crystal, symmetry, system, method, remark, ¹¹B isotropic HFCC [MHz], axial part b of the boron-11 hyperfine tensor (where A∥ = a + 2b) [MHz], nuclear quadrupole coupling constant of ¹¹B [MHz], site spin magnetisation (Voronoi-cell integration) [electrons]
h-BN, P63/mmc, "N on B's site next to N on B's site, at the measured lattice, charge -1, spin 1/2, about C1 symmetry, nucleus: B with 3 N at 1.43 to 1.45 Å, 2.43 Å from the atom with the most spin", DD-PBE0 on HSE06 geometries, "a lower, rearranged state exists", 17.2, 2.12, 3.59, 0.012